First-principles data

W2MnS4Se2 (P3m1)
functional: PBEsol+SOC
remark: not the ground state
density of states within about 0.2 eV of the Fermi level: 0.322 states/eV per atom
largest spin moment on one atom: 1.767 μB
largest orbital moment on one atom, in size: 0.047 μB

HfZr2 (P6/mmm)
functional: DFT-PBEsol
density of states within about 0.2 eV of the Fermi level: 0.781 states/eV per atom
mean Fermi velocity: 3.755 10⁵ m/s

hexagonal Sb2Te (P-3m1), +2% biaxial strain in the (0001) plane
functional: DFT (LDA)
density of states within about 0.2 eV of the Fermi level: 0.055 states/eV per atom

La6MnZnN2 (I4/mmm), +1.2% biaxial strain in the (110) plane
functional: DFT-HSE06
density of states within about 0.2 eV of the Fermi level: 0.563 states/eV per atom
spin polarisation near the Fermi level: -33.21 %
largest spin moment on one atom: 4.861 μB

TaVAsP (Imm2)
functional: DFT-HSE06
density of states within about 0.2 eV of the Fermi level: 0.146 states/eV per atom

Ti4AsSiN2 (P-6m2)
functional: DFT-PBEsol
density of states within about 0.2 eV of the Fermi level: 0.460 states/eV per atom
shear modulus (Hill average): 105.3 GPa
Young's modulus (Hill average): 266.7 GPa
elastic constant C11: 277.6 GPa
elastic constant C12: 127.3 GPa
elastic constant C13: 143.0 GPa

VRuIr6 (P4/mmm)
functional: DFT-HSE06
density of states within about 0.2 eV of the Fermi level: 0.631 states/eV per atom

YCoSn2 (Cmcm)
functional: DFT (LDA)
density of states within about 0.2 eV of the Fermi level: 0.518 states/eV per atom

BaPt2As (I-42d), -1% uniaxial strain along [110]
functional: DFT-r2SCAN
remark: doubtful
density of states within about 0.2 eV of the Fermi level: 0.274 states/eV per atom

Ba2Ta2Se2OF2 (I4/mmm)
functional: GAM
density of states within about 0.2 eV of the Fermi level: 0.423 states/eV per atom

ordered Zr0.5Ti0.5Te2 (P2/m)
functional: r2SCAN+D3(BJ)
density of states within about 0.2 eV of the Fermi level: 0.302 states/eV per atom

HfNiZn2 (F-43m)
functional: DFT-HSE06
density of states within about 0.2 eV of the Fermi level: 0.306 states/eV per atom
mean Fermi velocity: 5.515 10⁵ m/s
shear modulus (Hill average): 44.26 GPa
Young's modulus (Hill average): 119.4 GPa
elastic constant C11: 161.0 GPa
elastic constant C12: 117.1 GPa

YScZnIn (F-43m), on the lattice of YScAgIn
functional: DFT (LDA)
density of states within about 0.2 eV of the Fermi level: 0.825 states/eV per atom
mean Fermi velocity: 2.794 10⁵ m/s

Hf4AsN2S (P-6m2)
functional: DFT-PBEsol
density of states within about 0.2 eV of the Fermi level: 0.356 states/eV per atom
shear modulus (Hill average): 109.6 GPa
Young's modulus (Hill average): 277.3 GPa
elastic constant C11: 301.3 GPa
elastic constant C12: 122.1 GPa
elastic constant C13: 148.6 GPa

Ti2AgCuAl2 (P-6m2)
functional: DFT-PBEsol
density of states within about 0.2 eV of the Fermi level: 0.954 states/eV per atom
shear modulus (Hill average): 64.50 GPa
Young's modulus (Hill average): 165.4 GPa
elastic constant C11: 237.4 GPa
elastic constant C12: 90.39 GPa
elastic constant C13: 81.56 GPa

LaRh2B2O (I4/mmm)
functional: DFT (LDA)
density of states within about 0.2 eV of the Fermi level: 0.360 states/eV per atom